Calculated properties

Compound	Space group	Case	Functional	Result
Sr2BiTaO6	Amm2	-	r2SCAN	formation enthalpy -2.64 eV/atom
PbAl₂MgO₆	R3	-	r2SCAN	crystal density 6.338 g/cm³; mean nearest-neighbor separation 1.921 Å; unit cell dimension a 5.091 Å; unit cell dimension c 13.36 Å; ⟨dNN⟩ (Pb site, 6-fold coordination) 2.192 Å
ScBiO4	Cmmm	at 2 GPa	PBEsol	mean atomic volume 12.7 A^3/atom
Ta2RuCo	P4/mmm	at 4 GPa	PBEsol	electronic density of states near the Fermi level (within about 0.4 eV) 0.934 states/eV per atom; largest local spin magnetic moment μ_spin 1.107 μ_B
NiFe₃	Immm	under 4 GPa	PBEsol	electronic density of states near the Fermi level (within about 0.2 eV) 1.126 states/eV per atom; Fermi velocity averaged over the Fermi surface 2.516 10⁵ m/s; spin polarization P close to the Fermi level -39.97 %; largest local spin magnetic moment μ_spin 2.514 μ_B
Hg₂Pb₃MgTe₆	C2	-	PET-OMat-S (machine-learned potential)	mean atomic volume 42.2 A^3/atom
C4Cl4S3	P-1	-	rVV10	directionally averaged hole effective mass (harmonic mean) 3.362 m₀
Ga₃ZnCa	I4̄m2	-	PBEsol	electronic density of states near the Fermi level (within about 0.2 eV) 0.199 states/eV per atom; polycrystalline shear modulus in the Voigt-Reuss-Hill approximation 39.09 GPa; isotropic Young's modulus in the Voigt–Reuss–Hill (VRH) scheme 97.31 GPa; elastic stiffness c11 103.3 GPa; elastic stiffness c12 38.64 GPa; elastic stiffness c13 36.66 GPa